Simulation summary

| Formula | Case | Functional | Remark | Result |
|---|---|---|---|---|
| gaseous Se(OH)(OMe) | name: hydroxo(methoxo)selenium | binary-encounter-Bethe (BEB) theory on Hartree-Fock orbitals with an ωB97M-V threshold | this method missed its lab check | maximum total electron-impact ionization cross section 9.63 Å² |
| gaseous Cr(CO)5(SMe2) | name: pentacarbonyl(dimethyl sulfide)chromium | binary-encounter-Bethe (BEB) theory on G0W0 levels//ωB97X-D3(BJ) | not checked against measurements | maximum total electron-impact ionization cross section 29.6 Å²; electron energy E_max at peak ionization cross section 85 eV |
| gaseous Al(OMe)3 | name: trimethoxoaluminium | binary-encounter-Bethe (BEB) theory on Hartree-Fock orbitals with an ωB97M-V threshold | this method missed its lab check | maximum total electron-impact ionization cross section 15.3 Å² |
| gaseous BMe2(CH2tBu) | name: dimethyl(neopentyl)borane | binary-encounter-Bethe (BEB) theory on G0W0 levels//ωB97X-D3(BJ) | this method missed its lab check | maximum total electron-impact ionization cross section 23.4 Å² |
| gaseous AsCl2(NHtBu) | name: (tert-butylamino)dichloroarsine | binary-encounter-Bethe (BEB) theory on G0W0 levels//ωB97X-D3(BJ) | this method missed its lab check | maximum total electron-impact ionization cross section 24.6 Å² |
| gaseous TiF2(NMe2)2 | name: bis(dimethylamido)difluorotitanium | binary-encounter-Bethe (BEB) theory on G0W0 levels//ωB97X-D3(BJ) | not checked against measurements | maximum total electron-impact ionization cross section 22.5 Å²; electron energy E_max at peak ionization cross section 84 eV |
| gaseous IF | name: iodine monofluoride | binary-encounter-Bethe (BEB) theory on Hartree-Fock orbitals with an ωB97M-V threshold | this method missed its lab check | maximum total electron-impact ionization cross section 5.78 Å² |
| gaseous InCl3(py) | name: trichloro(pyridine)indium | binary-encounter-Bethe (BEB) theory on Hartree-Fock orbitals with an ωB97M-V threshold | this method missed its lab check | maximum total electron-impact ionization cross section 24.1 Å² |
| gaseous SiHEt2 | name: diethylhydridosilicon | binary-encounter-Bethe (BEB) theory on Hartree-Fock orbitals with an ωB97M-V threshold | this method missed its lab check | maximum total electron-impact ionization cross section 15.0 Å² |
| gaseous GaH3(OH2) | name: aquatrihydridogallium | binary-encounter-Bethe (BEB) theory on Hartree-Fock orbitals with an ωB97M-V threshold | this method missed its lab check | maximum total electron-impact ionization cross section 6.75 Å² |
| gaseous Ru(PF3)5 | name: pentakis(trifluorophosphine)ruthenium | binary-encounter-Bethe (BEB) theory on Hartree-Fock orbitals with an ωB97M-V threshold | not checked against measurements | maximum total electron-impact ionization cross section 28.0 Å²; electron energy E_max at peak ionization cross section 114 eV |
| gaseous C3H8 | name: propane | binary-encounter-Bethe (BEB) theory on G0W0 levels//ωB97X-D3(BJ) | this method missed its lab check | maximum total electron-impact ionization cross section 9.19 Å² |
| gaseous WOCl4(py) | name: tetrachlorooxo(pyridine)tungsten | binary-encounter-Bethe (BEB) theory on G0W0 levels//ωB97X-D3(BJ) | not checked against measurements | maximum total electron-impact ionization cross section 32.9 Å²; electron energy E_max at peak ionization cross section 73 eV |
| gaseous Ni(CO)3(py) | name: tricarbonyl(pyridine)nickel | binary-encounter-Bethe (BEB) theory on G0W0 levels//ωB97X-D3(BJ) | not checked against measurements | maximum total electron-impact ionization cross section 26.5 Å²; electron energy E_max at peak ionization cross section 90 eV |
| gaseous Rh(CO)4 | name: tetracarbonylrhodium | binary-encounter-Bethe (BEB) theory on G0W0 levels//ωB97X-D3(BJ) | not checked against measurements | maximum total electron-impact ionization cross section 17.9 Å²; electron energy E_max at peak ionization cross section 88 eV |
| gaseous Ru(N2) | name: (dinitrogen)ruthenium | binary-encounter-Bethe (BEB) theory on G0W0 levels//ωB97X-D3(BJ) | not checked against measurements | maximum total electron-impact ionization cross section 12.0 Å²; electron energy E_max at peak ionization cross section 70 eV |